Simulation summary

IrSr₂ in C2/m
functional: PET-OMAD-S (machine-learned potential)
B0: 31 GPa

Ni₅Zn in P6̄2m
functional: MACE-MPA-0 (machine-learned potential)
B0: 173 GPa

CrMoV₂N₄ in P6̄m2
functional: r2SCAN meta-GGA
B0: 355 GPa

Pd₃ScZn₂ in P4/mmm
functional: GGA-PBEsol
B0: 147 GPa